Sc2SbI2 (P-3m1)
functional: r²SCAN
photon-energy span of the optically clear window above the lowest-lying plasmon mode: 0.03 eV
width of the photon-energy interval showing hyperbolic behaviour: 0.68 eV
C*: 12
L*: 51
a*: 8
yellowness (b*): -9

Na4Li2GeSbS2 (Pm, no. 6)
functional: r²SCAN
photon-energy span of the optically clear window above the lowest-lying plasmon mode: 0.54 eV
width of the photon-energy interval showing hyperbolic behaviour: 0.13 eV
C*: 10
L*: 54
a*: -3
yellowness (b*): -10

CaLaO2 (I41/amd)
functional: r²SCAN
photon-energy span of the optically clear window above the lowest-lying plasmon mode: 0.21 eV
width of the photon-energy interval showing hyperbolic behaviour: 0.00 eV
C*: 74
L*: 74
a*: 24
yellowness (b*): 70

Ba5Bi6O18 (C2/c)
functional: r²SCAN
photon-energy span of the optically clear window above the lowest-lying plasmon mode: 0.44 eV
width of the photon-energy interval showing hyperbolic behaviour: 0.00 eV
C*: 17
L*: 34
a*: -9
yellowness (b*): -15